Simulation summary

crystal, symmetry, theory, result
Ba1 O15 V10, Cmce, r2SCAN+U, nearest-neighbour bond length d(V–O) 1.94 Å; nearest-neighbour bond length d(Ba–O) 2.84 Å
Mn2As, P4/nmm, DFT-r2SCAN, nearest-neighbour bond length d(Mn–As) 2.54 Å
α-PbO2-type SnO2, -, DFT-r2SCAN, nearest-neighbour bond length d(Sn–O) 2.04 Å
C1 Hf2 N1, R-3m, DFT-r2SCAN, nearest-neighbour bond length d(Hf–C) 2.28 Å; nearest-neighbour bond length d(Hf–N) 2.31 Å